SrCoPdO6 in P-31m, -1% uniaxial strain along [0001] by r2SCAN → largest local magnetic moment (spin contribution) 1.149 μB, axial stress under uniaxial loading (tensile positive) -0.830 GPa
CuGeF4 in C2/c by HSE06 → largest local magnetic moment (spin contribution) 0.822 μB
La2MnZnAs2S2 in P-4m2, biaxial ε_∥ = +0.5%, (100) plane by PBEsol → largest local magnetic moment (spin contribution) 3.656 μB, strain-induced change in total energy 0.163 meV atom⁻¹, mean biaxial stress (tension positive) 0.360 GPa
MnCu2NiTe4 in P-42m by HSE06 → largest local magnetic moment (spin contribution) 4.103 μB
MnPt7 in R-3m by WC → largest local magnetic moment (spin contribution) 3.892 μB
Fe2Co2Ni in R3m by PBEsol → largest local magnetic moment (spin contribution) 2.405 μB
AgCrTe2 in Cm by LAK (remark: not the ground state) → largest local magnetic moment (spin contribution) 3.213 μB
BiGa2FeO6 in R3, with the lattice vectors of BiIn2FeO6 by LDA → largest local magnetic moment (spin contribution) 3.841 μB
Li2BaCrO4 in I-42m by r²SCAN+SOC → largest local magnetic moment (spin contribution) 1.810 μB, maximum absolute local orbital moment 0.028 μB
Co3IrN in Pm-3m by HSE12 → largest local magnetic moment (spin contribution) 2.056 μB
CuMnPO5 in P-1 by PBEsol → largest local magnetic moment (spin contribution) 3.488 μB
MgCo2O3 in C2/m by r2SCAN → largest local magnetic moment (spin contribution) 2.675 μB
MoPt2S6 in C2/m by HSE06 → largest local magnetic moment (spin contribution) 1.748 μB
Cd2In3MnS8 in R-3m, on the lattice of Mg2In3MnS8 by HSE06 → largest local magnetic moment (spin contribution) 4.138 μB
Na2CoF2Cl2 in C2/m, 90° spiral magnetic order by HSE06 → largest local magnetic moment (spin contribution) 2.707 μB
BaCuCrF6 in C2 by r2SCAN → largest local magnetic moment (spin contribution) 2.882 μB, median energy of optical transitions 8.830 eV